Calculated properties

hexagonal RuSi [P6$_{3}$/mmc] by GGA-PBE → density 7.476 g cm⁻³, nearest-neighbor distance averaged over all atoms 2.434 Å, a-axis lattice constant 3.332 Å, lattice constant c 5.969 Å, minimum distance from Ru to any other atom 2.434 Å; vs experiment: RuSi (cubic): density 8.246 g/cm³
cubic perovskite BaTiO$_{3}$, (001)-plane biaxial strain: +1% by WC → strain energy 2.741 meV atom⁻¹, direction-averaged in-plane stress σ$_{ip}$ (positive for tension) 3.433 GPa
triclinic ZrGe$_{2}$SiO$_{8}$ [P1] by SevenNet-0 (machine-learned potential) → total energy minus that of the C2 configuration in which 100% of pairs are unlike -3.868 meV atom⁻¹
MoReSe$_{4}$, 2D sheet, constrained to the MoReS$_{4}$ lattice by RPBE → density of states within about 0.2 eV of the Fermi energy 0.413 states/eV per atom